Calculated properties

CaMgSi2O6 in non-crystalline form, reaction Mg-O + NH3 → Mg-NH2 + H-O of one molecule with one Mg-O bond, at one 2.19 Å bond picked as typical, with the attacked Mg bonded to 6 O, and the leaving O to 1 Si, 2 Mg and 1 Ca at angles of 93°, 113° and 138° to the bond by transition-state theory on r2SCAN+rVV10 (remark: not checked against measurements; a learned potential made the glass; other bonds change too; may be several orders of magnitude too high; the search is unsure in glasses with a metal; includes the molecule's move from another atom, where it may react more easily; no tunnelling or back reaction) -> log10 of the rate constant in s⁻¹ (once the molecule is beside the bond, 25 °C) -18.1
(CH3)3CN ligand loss, Mo((CH3)3CN)2(N(CH3)2)2(ads) → Mo((CH3)3CN)(N(CH3)2)2(ads) + (CH3)3CN(ads), on Mo(321) with 16.2 B atoms/nm² preadsorbed, surface cell area 1.67 nm² by RPBE//rev-vdW-DF2 (remark: an adsorbed state may be short-lived; the barrier may be far too high, as the path may not begin at the reactant's lowest pose; the surface itself rearranges; only an estimate, as no saddle converged) -> activation barrier from the adsorbed reactant 1.01 eV